Simulation summary

[HSE06] rhombohedral CdSbP (#160): computed energy band gap = 0.00 eV
[HSEsol+SOC] MnP-type PdSn: computed energy band gap = 0.00 eV [lab value: band gap = 0 eV (B31, a metal, no gap)]
[PBEsol] monoclinic NbVReMoB₄ (#8), 1 + 1 superlattice: computed energy band gap = 0.00 eV
[HSE06] trigonal CdHgTe₂ (#156), 3 + 3 superlattice: computed energy band gap = 0.52 eV